First-principles data

Q: What does r²SCAN+rVV10 give for methylsilane adsorbed on OH-terminated amorphous SiO₂ (4.1 OH nm⁻²) (A = 1.45 nm² per cell) (remark: one patch of a glass that a learned potential made; the slab has a lower form)?
A: The shortest distance from the molecule's H to the surface's H is 2.08 Å and the net Bader charge of the adsorbed molecule is 0.02 e.